Computed values

We ran ωB97X-D3(BJ) on gaseous GeH3(CF3)⁺ (doublet, cation of: (trifluoromethyl)germane) and found that its Hirshfeld charge on the Ge atom is 0.56 e, its Hirshfeld charge on each H atom is 0.02 e, its Hirshfeld charge on the trifluoromethyl ligand is 0.37 e, its Hirshfeld spin population on the Ge atom is 0.24, its Hirshfeld spin population on each H atom is 0.01 and its Hirshfeld spin population on the trifluoromethyl ligand is 0.71.
We ran ωB97X-D3(BJ) on gaseous GeH(NH2)2⁺ (singlet, cation of: diamidohydridogermanium) and found that its Hirshfeld charge on the Ge atom is 0.75 e, its Hirshfeld charge on the lone H on the central Ge is 0.05 e and its Hirshfeld charge on each amido ligand is 0.10 e.
We ran ωB97X-D3(BJ) on gaseous GeH2(CO)⁻ (doublet, anion of: carbonyldihydridogermanium) and found that its Hirshfeld charge on the Ge atom is -0.28 e, its Hirshfeld charge on each H atom is -0.15 e, its Hirshfeld charge on the carbonyl ligand is -0.43 e, its Hirshfeld spin population on the Ge atom is 0.26, its Hirshfeld spin population on each H atom is 0.01 and its Hirshfeld spin population on the carbonyl ligand is 0.72.
When gaseous Ge(NMe2)⁻ (triplet, anion of: (dimethylamido)germanium) is calculated with ωB97X-D3(BJ) (remark: a ground state's spin is unsure), the Hirshfeld charge on the Ge atom is -0.54 e, the Hirshfeld charge on the dimethylamido ligand is -0.46 e, the Hirshfeld spin population on the Ge atom is 1.72 and the Hirshfeld spin population on the dimethylamido ligand is 0.28.
When gaseous Ge(SH)3⁺ (singlet, cation of: tris(sulfanyl)germanium) is calculated with ωB97X-D3(BJ), the Hirshfeld charge on the Ge atom is 0.48 e and the Hirshfeld charge on each sulfanyl ligand is 0.17 e.
When gaseous GeMe2I⁺ (singlet, cation of: iododimethylgermanium) is calculated with ωB97X-D3(BJ), the Hirshfeld charge on the Ge atom is 0.61 e, the Hirshfeld charge on each methyl ligand is 0.11 e and the Hirshfeld charge on the I atom is 0.17 e.